Calculated properties

r2SCAN gives Ti_Al[0] (next to 8 Al, 3 Nb and 1 Ti) in TiNbAl6 (space group C2/m, no. 12) (24 atoms per supercell) a N(E) within ~0.4 eV of EF of 0.331 states/eV per atom.

LDA predicts that In_Nb in NbMoS4 (space group P-6m2, no. 187) (1 out of 4) (remark: doubtful: it includes the strain energy of another functional's geometry) has an energy of substitution of 4.41 eV.